1. gas-phase oxidative addition Ir(hfac)(CO) + N2H4 → Ir(hfac)(NH2)2(CO), hfac: hexafluoroacetylacetonate: ωB97X-D3(BJ) entropy change of the reaction at 298 K and 1 bar -174.1 J/(mol K), zero-point energy difference (products minus reactants) 1.3 kJ mol⁻¹
2. bimolecular oxidative-addition reaction between Mo(C6H6)(CO)2(g) and CH3CH2I(g) producing Mo(C2H5)(C6H6)I(CO)2(g): ωB97X-D3(BJ) (remark: the path may end in a higher isomer of the product) entropy change of the reaction at 298 K and 1 bar -184.5 J/(mol K), zero-point energy difference (products minus reactants) 6.3 kJ mol⁻¹
3. vapor-phase conversion of BBr2CH2CH3 and Zn(C2H5)2 into BBr(CH2CH3)2 and Zn(C2H5)Br by exchange of ligands: ωB97X-D3(BJ) entropy change of the reaction at 298 K and 1 bar -11.2 J/(mol K), zero-point energy difference (products minus reactants) 3.9 kJ mol⁻¹
4. gas-phase proton-transfer reaction SiCl(CH3)3 + CH3CH2OH → Si(CH3)3(OCH2CH3) + HCl: ωB97X-D3(BJ) entropy change of the reaction at 298 K and 1 bar -14.8 J/(mol K), zero-point energy difference (products minus reactants) -10.7 kJ mol⁻¹